Simulation summary

Compound	Space group	System	Theory	Remark	Seebeck coefficient at 300 K (doping 1e+18 per cm³) [μV/K]	Seebeck coefficient at 300 K (doping 1e+19 per cm³) [μV/K]	Seebeck coefficient at 300 K (doping 1e+20 per cm³) [μV/K]	Seebeck coefficient at 300 K (doping 1e+21 per cm³) [μV/K]
Al3Ca3SbSi2O14	P321	hole-type charge carriers	r²SCAN with spin–orbit coupling	The holes are so heavy that they may hop rather than move in bands, which the calculation assumes	757	559	362	171